DFT results

With harmonic transition-state theory on optB88-vdW//rev-vdW-DF2, we obtain for the reaction Ru(CH2CHCH2)2(cod)* → Ru(CH2CHCH2)(cod)* + CH2CHCH2* on Ru(0001) (cod: 1,5-cyclooctadiene) (remark: the same calculation in rev-vdW-DF2 missed its lab check on barriers; it probably has a faster way to split; only an estimate, as no saddle converged) a log10 of the forward rate constant in s⁻¹ (200 °C) of 9.5, a log10 of the forward rate constant in s⁻¹ (300 °C) of 10.2, a log10 of the forward rate constant in s⁻¹ (400 °C) of 10.7, a log10 of the backward rate constant in s⁻¹ (300 °C, per site at unit coverages) of -9.8 and a log10 of the reaction probability per collision from the gas (300 °C) of 0.0.
Calculations on breakdown of Mo(PF2)(PF3)3 already adsorbed on molybdenum (110) into Mo(PF3)3* and PF2* with harmonic transition-state theory on rev-vdW-DF2 (remark: this method missed its lab check on barriers) yield a log10 of the forward rate constant in s⁻¹ (200 °C) of 5.8, a log10 of the forward rate constant in s⁻¹ (300 °C) of 7.0, a log10 of the forward rate constant in s⁻¹ (400 °C) of 7.9 and a log10 of the backward rate constant in s⁻¹ (300 °C, per site at unit coverages) of 2.8.